Calculated properties

cubic yttrium boride YB6 (space group Pm-3m) was studied in LDA, where its lowest zone-centre optic mode frequency (negative when imaginary) equals 109.5 1/cm. Within SevenNet-0 (machine-learned potential), monoclinic C2 N4 Nb3 W3 (space group Cm) (+2.25% biaxial strain in the (001) plane) is found to have an E_strained − E_unstrained of 8.662 meV atom⁻¹ and an average in-plane stress (tensile positive) of 5.755 GPa. Within PBE+D3(BJ), CdI2-type SnSe2 (+2.25% uniaxial strain along [11-20], other dimensions held) is found to have an E_strained − E_unstrained of 3.861 meV atom⁻¹ and a uniaxial stress σ (positive in tension) of 2.119 GPa. Within PBE+D3(BJ), HfVSe4 (space group P-3m1) (+1% biaxial strain in the (0001) plane) is found to have an average volume per atom of 21.8 A^3/atom. tetragonal Fe-Pd-Co compound FePdCo2 (space group I4/mmm) was studied in r²SCAN, where its cell length a equals 3.662 Å, its unit-cell parameter c equals 7.345 Å, its D_calc equals 9.447 g cm⁻³, its ⟨d_NN⟩ equals 2.589 Å, its smallest first-neighbour distance of iron equals 2.589 Å and its maximum distance from Fe to its first-shell neighbors equals 2.593 Å. cubic iron nitride Fe4N (space group Pm-3m) was studied in WC, where its near-Fermi-level density of states (DOS, window half-width ≈ 0.2 eV) equals 1.091 states/eV per atom, its spin polarisation near the Fermi level equals -27.15 % and its highest spin magnetic moment among all atomic sites equals 2.877 Bohr magnetons. Measurements on it find an ordered moment of 2 μB (perovskite type, for Fe, Fe(f) site). Within rigid-ion Morse (force field), tetragonal magnesium manganese oxide Mg4MnO5 (space group I4/mmm) (+2% biaxial strain in the (001) plane) is found to have an average volume per atom of 10.1 A^3/atom. orthorhombic indium gallium antimonide InGa2Sb3 (space group C2221) was studied in MACE-MPA-0 (machine-learned potential), where its modulus of rigidity (Hill average) equals 22.83 GPa and its Young's modulus E in the Hill approximation equals 58.82 GPa. cubic magnesium tin nitride Mg4SnN4 (space group P-43m) was studied in GGA-PBE, where its D_calc equals 3.738 g cm⁻³, its ⟨d_NN⟩ equals 2.099 Å, its cell length a equals 4.943 Å and its mean bond length between the Sn site and its 4 nearest neighbours equals 2.216 Å. monoclinic Ge2 Pd3 Pt1 Si2 (space group Pm) (-0.5% uniaxial strain along [100]) was studied in GGA-PBEsol, where its near-Fermi-level density of states (DOS, window half-width ≈ 0.2 eV) equals 0.258 states/eV per atom, its E_strained − E_unstrained equals 0.116 meV atom⁻¹ and its uniaxial stress σ (positive in tension) equals -0.564 GPa. orthorhombic tantalum vanadium sulfide TaVS5 (space group Pmm2) was studied in LDA, where its near-Fermi-level density of states (DOS, window half-width ≈ 0.4 eV) equals 0.646 states/eV per atom, its spin polarisation near the Fermi level equals 7.18 % and its highest spin magnetic moment among all atomic sites equals 0.379 Bohr magnetons. monoclinic B3 Ga4 P7 (space group Cm) was studied in PET-OMAD-S (machine-learned potential), where its lowest zone-centre optic mode frequency (negative when imaginary) equals 83.09 1/cm. Within GFN1-xTB (tight binding), monoclinic Co1 Ge1 Ni3 Si3 (space group Pm) (remark: doubtful: it relaxed to a cell whose proportions differ from the given one's by over 8%; without LO-TO splitting) is found to have a highest phonon wavenumber at q = 0 (without LO–TO splitting) of 343 1/cm. A nanosheet of lead iodide PbI2 was studied in GGA-PBE (remark: without LO-TO splitting), where its highest phonon wavenumber at q = 0 (without LO–TO splitting) equals 115 1/cm. CdAlInTe4 (space group I-4) (at 3 GPa) was studied in PET-OMat-S+D3(BJ) (machine-learned potential), where its average volume per atom equals 30.4 A^3/atom. tetragonal cobalt nickel tantalum silicide CoNiTaSi (space group P4mm) was studied in LAK, where its near-Fermi-level density of states (DOS, window half-width ≈ 0.2 eV) equals 0.521 states/eV per atom and its average v_F equals 2.650 10⁵ m/s.